First-principles data

hybrid DFT (HSE06) gives Gd3Se2F4 (space group I4/mmm, tetragonal) (remark: doubtful: it includes the strain energy of another functional's geometry) a formation energy of -3.19 eV atom⁻¹.
DFT (r2SCAN) predicts that Cd2Cu5S7 (space group R3m, rhombohedral) has a cell volume per atom of 19.3 Å³ per atom.